compound, space group, functional, result
orthorhombic NH4ZrSnF7, "Pmna, No. 53", r2SCAN meta-GGA, minimum nitrogen–hydrogen bond distance d_min 1.02 Å; minimum hydrogen–fluorine bond distance d_min 1.75 Å; minimum zirconium–fluorine bond distance d_min 2.04 Å; minimum tin–fluorine bond distance d_min 2.12 Å
trigonal Ge2As2Se5, "P-3m1, No. 164", r²SCAN+rVV10, effective mass of electrons in the (001) plane 0.13 mₑ; electron effective mass along the c axis 0.78 mₑ
monoclinic Zn4FeSe5, "Cm, No. 8", r2SCAN meta-GGA, V_zz(Fe) 17.0 ×10²¹ V/m²; Fe quadrupolar asymmetry parameter η_Q 0.11
K2AgSnF8, P-1, r2SCAN meta-GGA, minimum tin–fluorine bond distance d_min 1.95 Å; minimum silver–fluorine bond distance d_min 2.00 Å; minimum potassium–fluorine bond distance d_min 2.56 Å
Y4Cu2AgAl, R-3m, r2SCAN meta-GGA, E_form -0.28 eV atom⁻¹
KHg2MnBr8, P-1, r²SCAN+U+rVV10, energy above the convex hull 59 meV per atom; theoretical density 5.11 g cm⁻³; heat of formation with spin-orbit effects included -0.866 eV atom⁻¹
tetragonal MnPd14Sb, "P4/mmm, No. 123", r2SCAN meta-GGA, average Bader volume of Mn 10.9 Å^3; average Bader volume of Pd 15.4 Å^3; average Bader volume of Sb 16.0 Å^3
trigonal HgRu2O6, "P-31m, No. 162", r2SCAN meta-GGA, magnetic moment per atom 0.00 Bohr magnetons per atom